Simulation summary

We ran r2SCAN+rVV10//rev-vdW-DF2 on the decomposition of chemisorbed or physisorbed CH₃CCH to surface-bound CH₃CC and H on Al/Ru-terminated RuAl(110) (remark: not checked against measurements; the slab's lower magnetic state isn't used) and found that its surface reaction energy ΔE, each adsorbate in its own cell is 0.18 eV.
We ran rev-vdW-DF2 on the surface reaction Ti(CH₃)Cl₃(ads) + AlH₂(ads) → Ti(CH₃)Cl₂(ads) + AlH₂Cl(ads) on Al-terminated Al₃Ti(110) (remark: this method puts whole depositions too far uphill) and found that its surface reaction energy ΔE, each adsorbate in its own cell is 0.10 eV.
We ran rev-vdW-DF2 on bond cleavage in Mo(NH₃)(CO)₄* yielding Mo(NH₂)(CO)₄* and H* on the Mo/N-terminated (001) facet of β-phase Mo₂N (remark: this method puts whole depositions too far uphill; a ligand is bound by another atom than usual) and found that its surface reaction energy ΔE, each adsorbate in its own cell is -0.56 eV.
We ran optB88-vdW//rev-vdW-DF2 on the surface reaction between MoF₆* and BH₂* giving MoF₅* and BH₂F* on molybdenum (111) (remark: this method puts whole depositions too far uphill) and found that its surface reaction energy ΔE, each adsorbate in its own cell is -1.59 eV.
When the etch step F(g) → F (on its neighbour Si), with none of the surface's bonds parted (the first reaction of F• near the Si-Si dimer bond of (*Si)2(*SiI)SiI) on Si(100)-(2×1):I with one I on each dimer atom (periodic surface cell, 1.18 nm² in area) is calculated with rev-vdW-DF2//r2SCAN+rVV10 (remark: not checked against measurements; includes the strain of a crowded layer; its electronic state is in doubt), the product energy with respect to the separated reactants is -3.27 eV.
We ran rev-vdW-DF2//r2SCAN+rVV10 on the reaction O-H* + O-Ti(C5Me5)(OMe)2* → (O)2Ti(C5Me5)(OMe)* + MeOH (later ligand exchange; following O-H* + Ti(C5Me5)(OMe)3 → O-Ti(C5Me5)(OMe)2* + MeOH; the grafted Ti is bonded to one O of the surface) on hydroxylated TiO₂ (anatase) (001), 4.7 terminal OH/nm^2 (slab model with a 1.28 nm² lateral cell) (remark: not checked against measurements) and found that its reaction energy including product desorption is 0.55 eV, its best-site reaction energy, products separated is 0.34 eV, its reaction energy to the adsorbed products, before desorption is 0.11 eV and its E_des (product) is 0.44 eV.
We ran r2SCAN+rVV10//rev-vdW-DF2 on the reaction Ni(tmeda)* → Ni* + tmeda* on Al-terminated NiAl(100) (tmeda: tetramethylethylenediamine) (remark: this method puts whole depositions too far uphill) and found that its surface reaction energy ΔE, each adsorbate in its own cell is 0.38 eV.
When the Si₃H₈* → SiH₃SiHSiH₃* + H* step on Si-terminated NiSi₂(111) at a CH₂CHCH₂ precoverage of 5.2 nm⁻² (slab area 1.15 × 10⁻¹⁴ cm² per cell) is calculated with RPBE//rev-vdW-DF2 (remark: not checked against measurements; the surface itself rearranges; the layer has a lower arrangement that the search missed; the search may have missed a lower arrangement of the layer), the surface reaction energy ΔE, each adsorbate in its own cell is 1.40 eV.